First-principles data

a free-standing (111) film of 2 cation layers cut from polar orthorhombic (Pca21) ZrO2, polar axis c, with 4 H2O taken up on each face and 1 × (H⁺ taken off on the positive face and H⁺ added on the negative face) per 46 Å² cell by r2SCAN on r2SCAN+rVV10 geometries (remark: not checked against measurements) => surface energy σ (mean of both faces, relative to the crystal and free H2O at 0 K) -0.33 J/m^2, E$_{rel}$ w.r.t. monoclinic P21/c bulk and H$_2$O(g) at 0 K -182.3 meV per cation, relative energy of the parent bulk polymorph, referenced to bulk monoclinic P21/c 50.0 meV per cation, energy change per cell on H$_2$O uptake, relative to the bare film (negative if favourable) -8.885 eV
Ni2Si (Pnma), (111) surface, outer planes as cut: Ni2/Si/Si/Ni at depths of 0.0/0.2/0.4/1.0 Å, axes: 5.0 × 3.7 × 7.0 Å by r2SCAN+rVV10//rev-vdW-DF2 (remark: not checked against measurements) => surface energy σ (at mid-range chemical potentials) 2.69 J/m^2